Computed values

When the point defect N_{S} in cubic Zn4P6N12S (I-43m, No. 217) is calculated with r²SCAN with HSE06 band edges, the luminescence band width at 300 K for capture of an electron by the defect with charge 0 is 0.80 eV.
When Cu on Ga's site in wurtzite GaN (P63mc) is calculated with HSE06 hybrid DFT, the luminescence band width at 300 K for capture of an electron by the defect with charge 0 is 0.42 eV.
We ran HSE06 hybrid DFT on the point defect Vac_{Ga} in rhombohedral GaAlO3 (R32, No. 155) (remark: further charges may be stable) and found that its luminescence band width at 300 K for capture of an electron by the defect with charge -2 is 0.81 eV.
We ran r²SCAN+rVV10 with HSE06 band edges on Ga vacancy in La3ZnGaSe7 (P63) (remark: further charges may be stable) and found that its luminescence band width at 300 K for capture of an electron by the defect with charge -2 is 0.35 eV.
When the point defect F_{O} in tetragonal Zn2TiO4 (8d site (0.02, 0.26, 0.25)) is calculated with r²SCAN with HSE06 band edges (remark: further charges may be stable), the PL band width W(300 K) for hole capture by the 0 state is 0.60 eV.
When interstitial Mo in In2MoO6 (P42/mnm) is calculated with r²SCAN with HSE06 band edges (remark: further charges may be stable), the PL band width W(300 K) for hole capture by the +5 state is 0.48 eV.
We ran r²SCAN+rVV10 with HSE06 band edges on Br on Se's site in TeSe5 (C2) (site 4c at 0.11 0.61 0.34) and found that its PL band width W(300 K) for hole capture by the 0 state is 0.32 eV.
We ran r²SCAN with HSE06 band edges on C on N's site in Sr2NF (Fd-3m) (remark: further charges may be stable) and found that its PL band width W(300 K) for hole capture by the -1 state is 0.49 eV.
When the point defect Vac_{As} in monoclinic Zn2Sn2AsP3 (C2, No. 5) is calculated with r²SCAN with HSE06 band edges, the luminescence band width at 300 K for capture of an electron by the defect with charge +1 is 0.21 eV.
When S vacancy in AgGaSeS (I212121) is calculated with r²SCAN with HSE06 band edges, the PL band width W(300 K) for hole capture by the -1 state is 0.25 eV.
We ran r²SCAN with HSE06 band edges on the point defect Vac_{Se} in orthorhombic CdBe2Se3 (Fdd2, No. 43) (16b (0.0, 0.26, 0.14)) (remark: further charges may be stable) and found that its luminescence band width at 300 K for capture of an electron by the defect with charge +2 is 0.55 eV.
When the point defect Vac_{O} in mazorite (Ba3(PO4)2) (18h site at (0.15, 0.85, 0.57)) is calculated with r²SCAN with HSE06 band edges (remark: further charges may be stable), the luminescence band width at 300 K for capture of an electron by the defect with charge +2 is 0.90 eV.
When the point defect Li_{Al} in spodumene (LiAlSi2O6) is calculated with r²SCAN with HSE06 band edges (remark: further charges may be stable), the luminescence band width at 300 K for capture of an electron by the defect with charge -1 is 0.89 eV.
When the point defect I_{Te} in monoclinic Ga2Te3 (Cc, No. 9) (position 4a, x/a = 0.13, y/b = 0.42, z/c = 0.36) is calculated with r²SCAN+rVV10 with HSE06 band edges, the PL band width W(300 K) for hole capture by the 0 state is 0.34 eV.
We ran r²SCAN with HSE06 band edges on the point defect N_{O} in orthorhombic BaTi4O9 (Pmmn, No. 59) (on the 4e position, fractional coordinates 0.25, 0.6, 0.94) and found that its luminescence band width at 300 K for capture of an electron by the defect with charge 0 is 0.72 eV.
When Pb on Bi's site in BiNbO4 (P-1) (site 2i at 0.27 0.12 0.63) is calculated with r²SCAN with HSE06 band edges, the luminescence band width at 300 K for capture of an electron by the defect with charge 0 is 0.54 eV.